DFT results

1. α-cristobalite SiO2(101) surface with 4.9 single silanol groups per nm², band of the torsion of OH bonded to Si (mixed with the bend of OH bonded to Zr; one mode per cell) at the reacting site before the step Zr-O-H* + Hf(NMe2)4 → Zr-O-Hf(NMe2)3* + HNMe2 (earlier: ZrCl4 binds at O-H and loses Cl as HCl, then H2O replaces the grafted group's Cl with OH, releasing HCl (three times)), 1.6 nm² cell: rev-vdW-DF2 (remark: such values missed their lab check in r2SCAN+rVV10) harmonic wavenumber 816 cm-1